Crystal; Space group; Functional; Remark; Result
PbTi4(PO4)6; R-3; r2SCAN+rVV10; -; "modulus of rigidity (G) 55 GPa; Young's modulus 130 GPa"
Cu8MnAl7O16 (010); C2/m; r²SCAN; -; surface energy σ 1.26 J/m2
Ga2TiO5; Cmcm; r²SCAN; -; mean atomic volume 11.1 Å³/atom
Nd3GaO6; Cmc2_1; HSE06 with spin-orbit coupling where it matters, at 300 K; without spin-orbit coupling; HSE06 electron DOS mass 0.47 m0
Mn3Co3Ga2; R3m; r²SCAN; -; "degree of current spin polarization (negative when minority-spin dominated) 79 %; ω_p,min over all directions 2.07 eV; ħω_p (largest principal component) 3.43 eV; bulk resistivity times mean free path, ρ_0λ 21.5 10⁻¹⁶ Ω m²; (ρλ)_min (best transport axis) 17.2 10⁻¹⁶ Ω m²; resistivity–mean free path product along the least favorable axis 42.9 10⁻¹⁶ Ω m²"
rock-salt NdSe; Fm-3m; r2SCAN+rVV10; 4f moments left out; magnetization M 0.00 μB/atom
Zr4Sb2O11; C2/c; HSE; -; min[E_CB2(k) − E_CB1(k)] for k near the CBM (HSE06, up to 5 eV) 0.00 eV
Sc2MgAl5; P4/mmm; r²SCAN; -; magnetization M 0.00 μB/atom